First-principles data

Calculations on ordered Ta0.5Nb0.5Mo4 [Cmmm, orthorhombic] (ε_biax = +2% in the (001) plane, all other strains zero) with r2SCAN meta-GGA yield an E_strained − E_unstrained of 21.44 meV per atom and an average of the two in-plane principal stresses (tension taken as positive) of 10.33 GPa.

Calculations on cubic CsK2Sb ((001)-plane biaxial strain: -2%) with PET-OMat-S+D3(BJ) (machine-learned potential) yield an E_strained − E_unstrained of 2.364 meV per atom and an average of the two in-plane principal stresses (tension taken as positive) of -0.477 GPa.

Calculations on Hf2ScN [P63/mmc, hexagonal] (+2.4% axial strain in the [11-20] direction) with PET-OMAD-S (machine-learned potential) yield an E_strained − E_unstrained of 5.727 meV per atom and a uniaxial stress (tension positive) of 4.358 GPa.

Calculations on ZrRu2Si [Fm-3m] (-1% uniaxial strain along [001]) with DFT (PBEsol) yield an E_strained − E_unstrained of 1.632 meV per atom and a uniaxial stress (tension positive) of -3.601 GPa.

With DFT (PBEsol), we obtain for Mg2C [Fm-3m, cubic] (ε_biax = +2.25% in the (110) plane, all other strains zero) an E_strained − E_unstrained of 9.544 meV per atom and an average of the two in-plane principal stresses (tension taken as positive) of 4.879 GPa.

Calculations on ScZnAlO4 [R3m, rhombohedral] (-1.2% axial strain in the [0001] direction) with MACE-MPA-0 (machine-learned potential) yield an E_strained − E_unstrained of 1.030 meV per atom and a uniaxial stress (tension positive) of -2.466 GPa.

Calculations on AlB3N4 [P-43m, cubic] (-1.5% axial strain in the [111] direction) with PET-OMAD-S (machine-learned potential) yield an E_strained − E_unstrained of 3.355 meV per atom and a uniaxial stress (tension positive) of -10.35 GPa.

Calculations on BaZnO2 [P3121, trigonal] (-1.2% axial strain in the [0001] direction) with r2SCAN+SOC yield an E_strained − E_unstrained of 0.681 meV per atom and a uniaxial stress (tension positive) of -1.084 GPa.